First-principles data

AuLa2 in No. 62 by r2SCAN+D4 → shear modulus 15 GPa, Young's modulus of elasticity 41 GPa
BBrO3Pb2 in No. 150 by DFT-r2SCAN → shear modulus 15 GPa, Young's modulus of elasticity 39 GPa
AlMoZr in No. 38 by DFT-r2SCAN → shear modulus 66 GPa, Young's modulus of elasticity 172 GPa
Cd4MgO5 in No. 82 by r2SCAN+rVV10 → shear modulus 19 GPa, Young's modulus of elasticity 55 GPa
Hf3O12Sr4Ti in No. 2 by DFT-r2SCAN → shear modulus 94 GPa, Young's modulus of elasticity 238 GPa
Be3CoMo2 in No. 194 by DFT-r2SCAN → shear modulus 144 GPa, Young's modulus of elasticity 352 GPa
YNiC2 in Amm2 by DFT-r2SCAN → shear modulus 104 GPa, Young's modulus of elasticity 259 GPa
Na2CdTeS in P3m1 by DFT-r2SCAN → shear modulus 14 GPa, Young's modulus of elasticity 37 GPa
AlO4V in No. 2 by r2SCAN+U → shear modulus 60 GPa, Young's modulus of elasticity 155 GPa
Pt7Sn in No. 225 by DFT-r2SCAN → shear modulus 49 GPa, Young's modulus of elasticity 137 GPa
Y2TeS2 in Immm by DFT-r2SCAN → shear modulus 25 GPa, Young's modulus of elasticity 64 GPa
Ba2FeO5Tl in No. 36 by r2SCAN+U → shear modulus 25 GPa, Young's modulus of elasticity 67 GPa